Within PET-OMat-S (machine-learned potential), PtSeS (P3m1) (remark: doubtful: it includes the strain energy of another functional's geometry) is found to have a ΔE_mix vs. P-3m1 PtS₂ and P-3m1 PtSe₂ of 17.89 meV/atom.
ordered PtSe₁.₅S₀.₅ (P-3m1) was studied in r2SCAN+rVV10 (remark: doubtful: it includes the strain energy of another functional's geometry), where its ΔE_mix vs. P-3m1 PtS₂ and P-3m1 PtSe₂ equals 4.212 meV/atom.